Q: What does DFT-r2SCAN give for GaPd3 in #221?
A: The theoretical electronic band gap is 0.00 eV.

Q: What does PBEsol+U give for Zn4MgSeTe4 in #160 (at p = 4 GPa)?
A: The theoretical electronic band gap is 1.08 eV.

Q: What does DFT-r2SCAN give for TiTaGeSi3 in #5?
A: The average distance from the Ta site to its 10 nearest neighbors is 2.720 Å.

Q: What does DFT-PBEsol give for MnHfCl6 in R-3?
A: The elastic constant C44 is 23.44 GPa, the ν (Hill average) is 0.168, the longitudinal sound speed in the polycrystalline material is 3.486 km/s, the aggregate shear-wave velocity VS is 2.203 km/s and the elastic Debye temperature θD is 251.8 K.

Task: estimate the GLLB-SC result for Nb2SrBa3O9 in #164.
Answer: theoretical electronic band gap 5.55 eV

Q: What does DFT-r2SCAN give for CdZnIn4O8 in F-43m?
A: The lowest zone-centre optic mode frequency (negative when imaginary) is 81.30 cm-1, the mean phonon thermal conductivity κph at a temperature of 300 K is 10.04 W/(m K) and the Tr(κL)/3 at 300 K with zero isotopic mass variance is 10.12 W/(m K).

Q: What does DFT (LDA) give for D03 AlFe3 (remark: doubtful)?
A: The lowest zone-centre optic mode frequency (negative when imaginary) is 240.3 cm-1.

Task: estimate the PET-OMAD-S (machine-learned potential) result for Al2NiTi in #63.
Answer: V/N 14.2 Å^3/atom

Q: What does DFT-r2SCAN give for Ga2Al2PSb3 in Cm?
A: The E_form is -0.30 eV/atom.

Task: estimate the DFT-r2SCAN result for VSe in P63/mmc (-0.8% biaxial strain in the (0001) plane) (remark: not the ground state).
Answer: lowest zone-centre optic mode frequency (negative when imaginary) 153.2 cm-1

Q: What does DFT-r2SCAN give for Pt3Mo2Mg in #123?
A: The isotropically averaged Drude plasma energy is 5.412 eV, the basal-plane Drude plasma energy ħω_p is 5.659 eV, the bare c-axis plasma frequency ωp,c is 4.882 eV, the directionally averaged resistivity–mean free path product is 10.16 10⁻¹⁶ Ω m², the ρλ perpendicular to the c-axis is 9.993 10⁻¹⁶ Ω m² and the ρλ along the c-axis is 10.53 10⁻¹⁶ Ω m².

Q: What does PET-OMAD-S (machine-learned potential) give for Ni4Co4AsP3 in #107 (at p = 10 GPa)?
A: The V/N is 10.7 Å^3/atom.

Task: estimate the DFT-r2SCAN result for Ca5OSe4 in I-4m2.
Answer: E_form -2.21 eV/atom

Q: What does rVV10 give for HfS2 in #227?
A: The V/N is 23.2 Å^3/atom.

Task: estimate the LDA (VWN) result for FeMn2Ti3 in #123.
Answer: electronic density of states near the Fermi level (within about 0.2 eV) 0.897 states/eV per atom and highest spin magnetic moment among all atomic sites 0.000 Bohr magnetons

Task: estimate the SCAN+rVV10 result for PbBa4O5 in #79.
Answer: theoretical Eg (direct) 2.976 eV

Task: estimate the TM result for In6Sb2SeS3 in #38.
Answer: electronic density of states near the Fermi level (within about 0.4 eV) 0.318 states/eV per atom

Task: estimate the DFT-PBEsol result for ZrFeRhGa in F-43m.
Answer: elastic constant C44 93.94 GPa, ν (Hill average) 0.302, longitudinal sound speed in the polycrystalline material 5.859 km/s, aggregate shear-wave velocity VS 3.122 km/s and elastic Debye temperature θD 428.0 K

Q: What does DFT-r2SCAN give for Sr2PN in #8?
A: The electronic density of states near the Fermi level (within about 0.4 eV) is 0.498 states/eV per atom and the Γ-point frequency of the computational cell's topmost phonon branch is 887.2 cm-1.

Q: What does SevenNet-l3i5 (machine-learned potential) give for TiNbAl in P63/mmc?
A: The V/N is 16.7 Å^3/atom.

Task: estimate the DFT-r2SCAN result for CaBaSi4 in #119.
Answer: electronic density of states near the Fermi level (within about 0.2 eV) 0.294 states/eV per atom, isotropically averaged Drude plasma energy 3.439 eV, basal-plane Drude plasma energy ħω_p 3.772 eV, bare c-axis plasma frequency ωp,c 2.649 eV, directionally averaged resistivity–mean free path product 25.89 10⁻¹⁶ Ω m² and ρλ perpendicular to the c-axis 22.04 10⁻¹⁶ Ω m²

Q: What does DFT-PBEsol give for InBiNa2S4 in #10?
A: The me* is 0.24 mₑ.

Task: estimate the SevenNet-0 (machine-learned potential) result for InAgAuPt in #131.
Answer: lowest zone-centre optic mode frequency (negative when imaginary) 48.40 cm-1

Task: estimate the DFT-PBEsol result for GaAu2Sr in #166.
Answer: V/N 23.1 Å^3/atom